Calculated properties

Crystal & Symmetry & Theory & Remark & Magnetic moment [μB per atom] \\
\hline
Hf2TiO5 & P-1, #2 & r2SCAN+U & - & 0.00 \\
Ni4AlS4 & P-43m, #215 & r2SCAN meta-GGA & - & 0.46 \\
CoSc2VN4 & P-1 & r2SCAN+rVV10 & the magnetic order is undecided & 0.13 \\
BiGaO3 & Pm, #6 & r2SCAN meta-GGA & - & 0.00 \\
HfW4C5 & R3m & r2SCAN meta-GGA & - & 0.00 \\
K4Mg2OsTaO6F6 & I4/mmm, #139 & r2SCAN+rVV10 & - & 0.00 \\
Sr4SnO5 & P1 & r2SCAN meta-GGA & - & 0.00 \\
AgSbTe3 & R-3m & r2SCAN+rVV10 & - & 0.00 \\
Mn3Ga3C & Pbcm, #57 & DFT (PBEsol) & - & 0.01 \\
TiNbAs & Pnma, #62 & r2SCAN meta-GGA & - & 0.00 \\
CaMgZr2N4 & R-3m & r2SCAN meta-GGA & - & 0.00 \\
HfSn2O6 & Pnnm & r2SCAN+rVV10 & - & 0.00 \\
Ag2TiSnO6 & C2, #5 & r2SCAN+rVV10 & - & 0.00 \\
Sn2VO6 & Pmn21, #31 & r2SCAN+U+rVV10 & the magnetic order is undecided & 0.11 \\
Sr2MgMn2P2O2 & I-4m2, #119 & r2SCAN meta-GGA & - & 0.00 \\
KSrAs & P4/nmm, #129 & r2SCAN meta-GGA & - & 0.00 \\
MgSeO3 & P-1 & r2SCAN+rVV10 & - & 0.00 \\
MnFe3B2 & Fdd2, #43 & r2SCAN meta-GGA & - & 1.62 \\
InNbTe3 & P3, #143 & r2SCAN+rVV10 & the magnetic order is undecided & 0.07 \\
Cu4O & Pma2, #28 & r2SCAN meta-GGA & - & 0.00 \\
HfO(C2O4) & R-3m, #166 & r2SCAN+rVV10 & - & 0.00 \\
BaU2O6 & Pnma & r2SCAN+U & - & 0.00 \\
Lu12Mo4Fe18CoAl & P-3m1, #164 & r2SCAN meta-GGA & - & 0.00 \\
Ti3VN4 & Pm-3m, #221 & DFT (PBEsol) & - & 0.00 \\